DFT results

hydrogen-terminated silicon (110) with one Si-H bond per top-layer atom, etch step H(g) → H (on the site's own Si), with the surface's Si-Si (the named bond) parted (the first reaction of H• near the Si-Si back bond of (*Si)(*SiH)SiH2; once the site has reacted with 1 H2), supercell cross-section 1.25 nm²
functional: rev-vdW-DF2//r2SCAN+rVV10
remark: not checked against measurements
ΔE (separated reactants → product): -1.56 eV

NH2NH* → NH2* + NH* on Cu(111)
functional: optB88-vdW//rev-vdW-DF2
remark: not checked against measurements
ΔE_rxn (species adsorbed separately): -0.63 eV

Si30C10O55H30 model of organosilicate glass (SiCOH) with a methyl-to-silicon ratio of 1:3, reaction Si-CH3 + H2O → Si-OH + CH4 of one molecule with one Si-CH3 bond, scission of one 1.83 Å bond chosen for its low-lying transition state, with 3 O and 1 C around the attacked silicon and 3 H and 1 Si around the leaving carbon, whose other bonds lie 110°, 111° and 112° from it
functional: r2SCAN+rVV10
remark: this method missed its lab check on reaction energies; the glass is a bond-switching model
reaction energy (relative to the gas-phase molecule and pristine glass, by-product in the gas phase, negative if exothermic): -1.30 eV

the reaction Mo((CH3)3CN)(N(CH3)2)2* → Mo((CH3)3CN)(N(CH3)2)* + N(CH3)2* on Mo(321)
functional: optB88-vdW//rev-vdW-DF2
remark: this method puts whole depositions too far uphill; a ligand is bound by another atom than usual
ΔE_rxn (species adsorbed separately): -1.25 eV

the reaction cyclo[CH(SiI2)CHCHCHCH]* → (Cp)* + SiI2* on Co/Si-terminated CoSi(100)
functional: rev-vdW-DF2
remark: not checked against measurements; a bond is so stretched that an adsorbate may be little more than its pieces
ΔE_rxn (species adsorbed separately): 0.10 eV

*RhCl(CO)2 + *Al → *Rh(CO)2 + *AlCl on Rh(211)
functional: rev-vdW-DF2
remark: this method puts whole depositions too far uphill
ΔE_rxn (species adsorbed separately): -0.45 eV

amorphous SiO2 surface with an OH density of 4.1 nm⁻², reaction OH* + pyrrole → NC4H4* + H2O, simulation cell cross-section 1.45 nm²
functional: rev-vdW-DF2//r2SCAN+rVV10
remark: not checked against measurements; one patch of a glass that a learned potential made; the slab has a lower form
energy of the adsorbed products relative to the separated reactants: 0.50 eV
reaction energy between isolated reactants and isolated products: 0.58 eV
reaction energy for desorption of the gaseous product: 0.08 eV

reaction Ru(dmbd)(CO)3* + O* → Ru(CO)3* + CH3C(CH2)C(CH2)(CH3)O* on Ru(10-11), dmbd: 2,3-dimethylbutadiene
functional: RPBE//rev-vdW-DF2
remark: this method puts whole depositions too far uphill; a ligand is bound by another atom than usual
ΔE_rxn (species adsorbed separately): 0.81 eV

W(110) with 8.0 F per nm² on its terrace, etch step *WOF2 + *F → WOF3(g) (the W is an adatom, and takes F from the terrace), 1.13 nm² cell
functional: rev-vdW-DF2//r2SCAN+rVV10
remark: not checked against measurements
reaction energy to the adsorbed products, before desorption: -0.11 eV

dissociation of SiBr2* into SiBr* and Br* on Si-terminated hexagonal MoSi2(10-11)
functional: r2SCAN+rVV10//rev-vdW-DF2
remark: not checked against measurements; the surface itself rearranges
ΔE_rxn (species adsorbed separately): -0.69 eV

fluorinated bixbyite Y2O3(111), with 3.1 bridging F per nm², etch step HBr(g) → Br (on 3 Y) + H (on 1 O) (HBr splitting its H-Br bond, starting over Y and O), 1.94 nm² cell
functional: r2SCAN+rVV10
remark: not checked against measurements
ΔE (separated reactants → product): -2.86 eV

the reaction Al(C2H5)2(EtCp)* → Al(C2H5)(EtCp)* + C2H5* on Al/Ni-terminated NiAl(110)
functional: RPBE//rev-vdW-DF2
remark: this method puts whole depositions too far uphill; a bond is so stretched that an adsorbate may be little more than its pieces
ΔE_rxn (species adsorbed separately): -0.23 eV